transition-state theory on PBEsol run on isolated Ni adatom on W(211) (remark: the same calculation in r2SCAN+rVV10 missed its lab check on barriers; the search for paths was incomplete) finished: adatom hop rate per path along the second-easiest diffusion direction at 25 °C = 4.3e-10 s⁻¹, adatom hop rate per path along the second-easiest diffusion direction at 100 °C = 1e-05 s⁻¹, adatom hop rate per path along the second-easiest diffusion direction at 250 °C = 0.99 s⁻¹, adatom hop rate per path along the second-easiest diffusion direction at 400 °C = 570 s⁻¹
transition-state theory on rev-vdW-DF2 with r²SCAN+rVV10's prefactor run on Mn/NiAl(110) (single adatom, bare surface) (remark: the same calculation in r2SCAN+rVV10 missed its lab check on barriers) finished: adatom hop rate per path along the second-easiest diffusion direction at 25 °C = 3800 s⁻¹, adatom hop rate per path along the second-easiest diffusion direction at 100 °C = 230000 s⁻¹, adatom hop rate per path along the second-easiest diffusion direction at 250 °C = 2.4e+07 s⁻¹, adatom hop rate per path along the second-easiest diffusion direction at 400 °C = 3.2e+08 s⁻¹